Mo(PF3)5 adsorbed on Si-terminated hexagonal MoSi2(10-11)
functional: r²SCAN+rVV10//rev-vdW-DF2
remark: the same calculation in rev-vdW-DF2 missed its lab check
formation energy (against Mo(s), HF(g), PH3(g) and H2(g)): -11.40 eV

interstitial O in amorphous InGaZnO4, at a site where it rests at charge 0 as a peroxide ion, with O bonded to Ga at 1.91 Å, In at 2.63 Å, and O bonded to In at 2.17 Å, In at 2.24 Å, Fermi level at the conduction band minimum, against ½O2
functional: HISS
remark: a learned potential made the glass; not checked against measurements, and a related check on crystals missed; one site in one model
formation energy (charge 0): 0.84 eV

SiHF₂ on the Co/Si-terminated (100) surface of CoSi
functional: r²SCAN+rVV10//rev-vdW-DF2
remark: the same calculation in rev-vdW-DF2 missed its lab check; the slab's lower magnetic state isn't used
formation energy (against HF(g), SiH4(g) and H2(g)): -4.11 eV

CHCO on the (111) surface of platinum
functional: RPBE//rev-vdW-DF2
remark: the same calculation in rev-vdW-DF2 missed its lab check
formation energy (against CH4(g), H2O(g) and H2(g)): 3.24 eV

MoCpN(CO) adsorbed on Mo(110)
functional: RPBE//rev-vdW-DF2
remark: the same calculation in rev-vdW-DF2 missed its lab check
formation energy (against Mo(s), CH4(g), H2O(g), NH3(g) and H2(g)): 5.74 eV

O-site F dopant in a-Ga₂O₃, at an O site with original Ga–O bond lengths of 1.84, 1.84 and 1.91 Å, E_F at the CBM, referenced to ½F₂ and ½O₂
functional: hybrid DFT (HSE06)
remark: a learned potential made the glass; not checked against measurements; one site in one model; may include the glass's own relaxation; the ion has left its site, so it's more like an interstitial near a neutral vacancy
formation energy (charge -1): 0.41 eV

TiHN on the N/Ti-terminated (100) surface of TiN
functional: r²SCAN+rVV10//rev-vdW-DF2
remark: the same calculation in rev-vdW-DF2 missed its lab check
formation energy (against Ti(s), NH3(g) and H2(g)): 0.18 eV

adsorbed CHCHCHC on Al-terminated Al₃Ti(110)
functional: r²SCAN+rVV10//rev-vdW-DF2
remark: the same calculation in rev-vdW-DF2 missed its lab check
formation energy (against CH4(g) and H2(g)): 5.16 eV

CHCHC(C(C)(CH))CHCHC adsorbed on Ru(10-11)
functional: optB88-vdW//rev-vdW-DF2
remark: the same calculation in rev-vdW-DF2 missed its lab check
formation energy (against CH4(g) and H2(g)): 8.13 eV

CH3CNHCH3 adsorbed on Ni/Si-terminated NiSi(111)
functional: RPBE//rev-vdW-DF2
remark: the same calculation in rev-vdW-DF2 missed its lab check
formation energy (against CH4(g), NH3(g) and H2(g)): 3.12 eV

CH₃C(C)CH₂ on the (111) surface of rhodium
functional: r²SCAN+rVV10//rev-vdW-DF2
remark: the same calculation in rev-vdW-DF2 missed its lab check; the slab's lower magnetic state isn't used
formation energy (against CH4(g) and H2(g)): 3.20 eV

single N-for-O substitution in an amorphous oxide with cation composition In:Ga:Zn = 1:1:4, Fermi level at the conduction band edge, reference states ½N₂ and ½O₂, oxygen site with original nearest neighbors Ga (1.82 Å) and Zn (1.89, 1.92 Å)
functional: HISS
remark: a learned potential made the glass; not checked against measurements, and a related check on crystals missed; one site in one model
formation energy (charge +1): 6.96 eV
formation energy (charge -1): 4.44 eV

interstitial H near the interface of amorphous SiO2 on amorphous InGaZnO4, 0.6 Å into the amorphous SiO2 from interface 2, bonded to 1 O at charge +1, bonded to 1 Si at charge -1, Fermi level at the VBM of amorphous InGaZnO4, against H2 molecules
functional: DFT (r2SCAN)
remark: one site in one model; not checked against measurements
formation energy (charge +1): -2.11 eV

atomic O adsorbed on Si-terminated ZrSi2(021) (axes c < a < b)
functional: optB88-vdW//rev-vdW-DF2
remark: the same calculation in rev-vdW-DF2 missed its lab check
formation energy (against H2O(g) and H2(g)): -1.65 eV

Al(N(CH₃)₂)2 on the Al/Sc-terminated Al₃Sc(111) surface
functional: rev-vdW-DF2
remark: this method missed its lab check
formation energy (against Al(s), CH4(g), NH3(g) and H2(g)): 1.86 eV

interstitial Cl in amorphous In-Ga-Zn oxide (In:Ga:Zn = 1:2:1), at a site where it rests at charge -1 as a chloride ion, with Cl bonded to In at 2.57 Å, In at 2.82 Å, Fermi level at the conduction band minimum, against ½Cl2
functional: DD-PBE0
remark: a learned potential made the glass; not checked against measurements; one site in one model
formation energy (charge -1): -1.59 eV